Calculated properties

According to HSE06, the (V_N–V_B) defect complex in c-BN (charge +1, spin 1/2, about Cs symmetry, nucleus: N with 3 B at 1.47 to 1.50 Å, 2.74 Å from the atom with the most spin, mean of 2 alike) has a smallest-magnitude principal value of the ¹⁴N hyperfine tensor of 7.52 MHz, an intermediate-magnitude principal value of the ¹⁴N hyperfine tensor of 7.58 MHz, a largest-magnitude principal component of the nitrogen-14 hyperfine interaction of 23.3 MHz and a core-polarization contribution to the ¹⁴N isotropic hyperfine coupling constant of -4.92 MHz.
According to LAK on r²SCAN geometries, an In atom (bonded to 5 O; to 6 O without the defect; 2.60 Å from the defect) at an O vacancy holding one H (charge -1; as H on metal; the missing O was bonded to 3 In and 1 Zn; nearest metals Ga at 1.6 Å, In at 1.7 Å, In at 2.4 Å, Zn at 3.0 Å and In at 3.6 Å) in amorphous In-Ga-Zn oxide (In:Ga:Zn = 2:1:1) (remark: such values missed their lab check, which had only other elements; a learned potential made the glass; metals trap two of the electrons, and in HSE06 such forms are almost never as stable as charge +1; the sign means little, as η is near 1) has a ¹¹⁵In quadrupole coupling C_Q (eQV_zz/h) of -188 MHz.
At the HSE06 on r²SCAN geometries level, the 98 O atoms in amorphous indium gallium zinc oxide with an atomic ratio of In:Ga:Zn = 3:1:1 (non-defective cell, melt-quench realization 4) (remark: such values missed their lab check; a learned potential made the glass) shows an average absolute nuclear quadrupole coupling constant C_Q of ¹⁷O across all sites of 3.49 MHz, a site-averaged magnitude of the ¹⁷O NMR quadrupolar coupling C_Q (42 sites with 3 metal atoms in the first coordination shell) of 4.62 MHz and a site-averaged magnitude of the ¹⁷O NMR quadrupolar coupling C_Q (56 sites with 4 metal atoms in the first coordination shell) of 2.63 MHz.
At the DD-r²SCAN level, P on Hf's site in monoclinic HfO2 (P21/c) (net spin 1 μB at charge 0 and 0 μB at charge -1) (remark: one charge is never the lowest (negative U); such values missed their lab check) shows a Franck–Condon relaxation energy in charge state 0 after a vertical transition from charge state -1 of 1.33 eV, a Huang-Rhys parameter for charge state 0, from the relaxed geometry of charge state -1 of 27, a ħω_eff, charge state q = 0, along the 0/-1 configuration coordinate of 44 meV, a Franck–Condon relaxation energy in charge state -1 after a vertical transition from charge state 0 of 1.47 eV, a Huang-Rhys parameter for charge state -1, from the relaxed geometry of charge state 0 of 30 and a ħω_eff, charge state q = -1, along the 0/-1 configuration coordinate of 45 meV.
According to PBE0-D3(BJ)//ωB97X-D3(BJ), the gas-phase dissociative electron attachment e⁻ + RuMe4 → RuMe3⁻ + CH3 (remark: not checked against measurements) has a 0 K thermochemical threshold energy of 1.83 eV.
At the HSE06 (relaxed in HSE06) level, interstitial H in amorphous Ga-Zn oxide (Ga:Zn = 5:1) (mean over sites, Fermi level at the conduction band minimum, against ½H2) (remark: a learned potential made the glass; not checked against measurements) shows a defect formation energy E^f[X^q] for q = +1 of 0.07 eV and a formation energy in charge state -1 (hydride configurations only for charge -1) of 0.55 eV.
According to PBEsol, C lattice sites left vacant at random in WC (P-6m2, no. 187) (defect-to-lattice-site ratio 11.8:100, corresponding to 24% of the carbon positions) has a ρ_calc of 15.9 g cm⁻³ and a (V − V_perfect)/V_perfect at equal number of lattice sites (uncertainty ≥ 0.5 pp) of -2.2 %.
At the RPBE level, the point defect B_i in rocksalt TiC (Fm-3m, no. 225) (most stable configuration on the diffusion path) (remark: not checked against measurements) shows a defect relaxation volume of 7.1 Å³.
According to rev-vdW-DF2//r²SCAN+rVV10, the etch step (*Si)2(*SiH)SiH + HF(g) + NH3(g) → (*Si)2(*SiH)SiF + H2(g) + NH3(g) (HF replacing H, with NH3 as the proton's relay) on H-terminated Si(100)-(2×1), one H per dimer atom (1.18 nm² surface cell) (remark: not checked against measurements) has an E_coads of both molecules before reaction (negative if bound) of -0.86 eV, an energy change of reaction, separated reactants to products after desorption of -0.98 eV, an energy of reaction from the isolated reactants to the adsorbed products, without desorption of -1.33 eV and an E_des,total (both gaseous products) of 0.35 eV.
At the RPBE//r²SCAN+rVV10 level, the reaction 2 P (top layer) → P2(g) + a dimer vacancy (desorption of a group V dimer) at the two atoms of one dimer (bare P and bare P) on adsorbate-free P-terminated Si(001) surface with 2×1 periodicity (2.36 nm² surface cell) (remark: not checked against measurements; for the first to leave a perfect terrace) shows an energy of reaction to the separated products of 5.02 eV.
According to a collision-limit estimate on CCSD(T)//PBE0-D3(BJ), the gas-phase reaction WCl5(NMe2) → WCl5 + NMe2 (remark: not checked against measurements; spin-orbit coupling is treated only roughly) has a maximum possible log10 k∞ at 200 °C, k∞ in s⁻¹ of -4.9, a maximum possible log10 k∞ at 300 °C, k∞ in s⁻¹ of -0.7 and a maximum possible log10 k∞ at 400 °C, k∞ in s⁻¹ of 2.2.
At the r²SCAN+rVV10 level, the reaction Hf(NMe2)4 → C8H23HfN4* + H* (by C-H scission; Hf(NMe2)4 = tetrakis(dimethylamido)hafnium) at a full inhibitor layer of butanal (bound by butanal → C4H7O* + ½ H2; 5.9 per nm²) on bare Mo(110) slab (1.54 nm² supercell) shows an interatomic distance between the reacting carbon and hydrogen atoms at the transition state of 1.76 Å, an interatomic distance between the reacting hydrogen and molybdenum atoms at the transition state of 2.01 Å and an interatomic distance between the reacting carbon and molybdenum atoms at the transition state of 3.21 Å.